First-principles data

Crystal & Symmetry & Case & Method & Remark & Result & experiment \\
\hline
Mg2ZnSe2Te & I-4m2 & on the lattice of Cd2ZnSe2Te & DFT-r2SCAN & - & lowest optical phonon frequency at Γ (imaginary shown as negative) 57.22 cm^-1 & - \\
H4NF & P-43m & +1.5% shear strain between [110] and [001] & DFT-r2SCAN & - & lowest optical phonon frequency at Γ (imaginary shown as negative) 231.9 cm^-1 & - \\
InGa$_2$Al$_3$As$_6$ (indium gallium aluminum arsenide) & P3m1 & +4.5% biaxial strain in the (0001) plane & DFT-r2SCAN & - & lowest optical phonon frequency at Γ (imaginary shown as negative) 36.64 cm^-1 & - \\
HfTi$_2$S$_6$ (hafnium titanium sulfide) & P$\bar{3}$1m & - & HSE06+D3(BJ) & - & lowest optical phonon frequency at Γ (imaginary shown as negative) 74.97 cm^-1 & - \\
tetragonal strontium acetylide & - & - & DFT-PBEsol & - & lowest optical phonon frequency at Γ (imaginary shown as negative) 194.8 cm^-1 & - \\
K$_6$O$_2$S & P$\bar{3}$1m & at 1.5 GPa & DFT-r2SCAN & - & lowest optical phonon frequency at Γ (imaginary shown as negative) -35.91 cm^-1 & - \\
AgCuIn intermetallic & I4mm & -4.5% biaxial strain in the (100) plane & DFT-PBEsol & - & lowest optical phonon frequency at Γ (imaginary shown as negative) 107.2 cm^-1 & - \\
Sr$_2$SnO$_4$ (distrontium stannate) & Cmce & at 2.5 GPa & MACE-MPA-0 (machine-learned potential) & - & lowest optical phonon frequency at Γ (imaginary shown as negative) -32.29 cm^-1 & - \\
Ag$_4$Cu intermetallic & I4/mmm & - & PET-OMat-S (machine-learned potential) & - & lowest optical phonon frequency at Γ (imaginary shown as negative) 64.39 cm^-1 & - \\
ZrIr$_2$Zn intermetallic & P4/mmm & +1.5% biaxial strain in the (110) plane & HSE12s & - & lowest optical phonon frequency at Γ (imaginary shown as negative) 129.6 cm^-1 & - \\
MoCo$_2$ intermetallic & Immm & - & PET-OMat-S (machine-learned potential) & - & lowest optical phonon frequency at Γ (imaginary shown as negative) 135.8 cm^-1 & - \\
TiTaNb$_2$N$_4$ (titanium tantalum niobium nitride) & P4mm & - & DFT-PBEsol & - & lowest optical phonon frequency at Γ (imaginary shown as negative) 95.15 cm^-1 & - \\
Pt3RhCu2Al6 & I4mm & - & PET-OMat-S (machine-learned potential) & - & lowest optical phonon frequency at Γ (imaginary shown as negative) 39.73 cm^-1 & - \\
LiZn$_2$GaSe$_4$ (lithium zinc gallium selenide) & I$\bar{4}$2m & - & HISS & - & lowest optical phonon frequency at Γ (imaginary shown as negative) 79.55 cm^-1 & - \\
1T-TiS2 & P-3m1 & +2.25% shear strain between [11-20] and [1-100] & vdW-DF-cx & - & lowest optical phonon frequency at Γ (imaginary shown as negative) 155.0 cm^-1 & - \\
CrB-type niobium monoboride & Cmcm & +3% shear strain between [001] and [010] & DFT-r2SCAN & - & lowest optical phonon frequency at Γ (imaginary shown as negative) 221.3 cm^-1 & - \\
Ca$_2$Os$_2$Ge$_2$C & C2/m & +2.4% shear strain between [010] and [001] & DFT-r2SCAN & - & lowest optical phonon frequency at Γ (imaginary shown as negative) 104.6 cm^-1 & - \\
BaZnBO$_3$F & P$\bar{6}$ & +1% biaxial strain in the (11-20) plane & DFT-r2SCAN & - & lowest optical phonon frequency at Γ (imaginary shown as negative) 112.6 cm^-1; average electronic part of the relative permittivity 2.888; directionally averaged long-wavelength refractive index 1.700 & - \\
SnGe4Pb & P3m1 & - & DFT-PBEsol & metallic, and in good metals electrons carry most of the heat; the lattice part leaves out scattering by electrons, so may be too high & lowest optical phonon frequency at Γ (imaginary shown as negative) 32.14 cm^-1; Tr(κ$_L$)/3 at 300 K 9.355 W/mK; κ$_L$ perpendicular to c at 300 K 10.23 W/mK; lattice thermal conductivity in the c direction at 300 K 7.607 W/mK; average lattice thermal conductivity of the isotopically pure crystal at 300 K 9.745 W/mK & - \\
SiCl$_4$ (silicon(IV) chloride) & I$\bar{4}$2m & - & DFT (LDA) & - & lowest optical phonon frequency at Γ (imaginary shown as negative) 67.43 cm^-1 & - \\
HfPdAgAl intermetallic & F$\bar{4}$3m & - & DFT-PBEsol & - & lowest optical phonon frequency at Γ (imaginary shown as negative) 99.65 cm^-1 & - \\
Cd$_2$Hg$_2$ZnS$_5$ (cadmium mercury zinc sulfide) & I$\bar{4}$m2 & -1% biaxial strain in the (001) plane & DFT-PBEsol & - & lowest optical phonon frequency at Γ (imaginary shown as negative) 26.14 cm^-1 & - \\
Mg$_3$Pt$_2$Au intermetallic & P4/mmm & -1.5% biaxial strain in the (110) plane & PET-OMAD-S (machine-learned potential) & - & lowest optical phonon frequency at Γ (imaginary shown as negative) 60.64 cm^-1 & - \\
Ga$_5$As$_3$Sb$_2$ & I$\bar{4}$m2 & - & DFT-PBEsol & - & lowest optical phonon frequency at Γ (imaginary shown as negative) 44.78 cm^-1; Tr(κ$_L$)/3 at 300 K 16.59 W/mK; κ$_L$ perpendicular to c at 300 K 18.87 W/mK; average lattice thermal conductivity of the isotopically pure crystal at 300 K 16.87 W/mK & - \\
In$_2$BAl$_2$N$_5$ & R3m & - & MACE-MPA-0 (machine-learned potential) & - & lowest optical phonon frequency at Γ (imaginary shown as negative) 45.62 cm^-1 & - \\
Au$_2$SnSb$_2$ (gold tin antimonide) & R$\bar{3}$m & - & PET-OMat-S (machine-learned potential) & - & lowest optical phonon frequency at Γ (imaginary shown as negative) 57.95 cm^-1 & - \\
SiZrCN & R3m & - & MACE-MPA-0 (machine-learned potential) & - & lowest optical phonon frequency at Γ (imaginary shown as negative) -84.74 cm^-1 & - \\
CsSrH2F & P4/mmm & +3% biaxial strain in the (001) plane, other dimensions held & DFT-r2SCAN & - & lowest optical phonon frequency at Γ (imaginary shown as negative) 28.31 cm^-1; average electronic part of the relative permittivity 2.679; directionally averaged long-wavelength refractive index 1.637; n$_e$ − n$_o$ -0.020 & - \\
InGaSb$_2$ (indium gallium antimonide) & R3m & - & DFT-PBEsol & - & lowest optical phonon frequency at Γ (imaginary shown as negative) 28.52 cm^-1; Tr(κ$_L$)/3 at 300 K 8.745 W/mK; κ$_L$ perpendicular to c at 300 K 9.518 W/mK; average lattice thermal conductivity of the isotopically pure crystal at 300 K 8.819 W/mK & Ga0.5In0.5Sb (alloy, F-43m): thermal conductivity = 0.053 W/(cm K), or 5.3 W/(m K) (polycrystal, 300 K) \\
K4ZnSb2 & R-3m & - & vdW-DF2 & - & lowest optical phonon frequency at Γ (imaginary shown as negative) 23.60 cm^-1 & - \\
WMo$_2$STe$_3$Se$_2$ & Cm & -1.5% biaxial strain in the (001) plane & rVV10 & - & lowest optical phonon frequency at Γ (imaginary shown as negative) 78.86 cm^-1 & - \\
In$_2$Te (indium telluride) & Cmcm & -1% biaxial strain in the (100) plane & DFT-r2SCAN & - & lowest optical phonon frequency at Γ (imaginary shown as negative) 26.53 cm^-1 & - \\